Simulation summary

| compound | case | functional | remark | C_Q(¹¹⁵In) [MHz] |
|---|---|---|---|---|
| amorphous ternary oxide containing indium and zinc in a mole ratio of 5 to 1 | In atom (bonded to 5 O; 3.90 Å from the defect) at an O vacancy holding two H (charge 0; as two H on metals; the missing O was bonded to 2 In and 1 Zn; nearest metals Zn at 2.0 Å, In at 2.2 Å, In at 2.5 Å, Zn at 2.7 Å and In at 3.5 Å) | LAK on r²SCAN geometries | such values missed their lab check, which had only other elements; a learned potential made the glass; includes a lasting rearrangement of the glass | 211 |